Crystal & Symmetry & Functional & Calculated band gap [eV] \\
\hline
In2GaAs3 & P63mc & PBE0 & 0.36 \\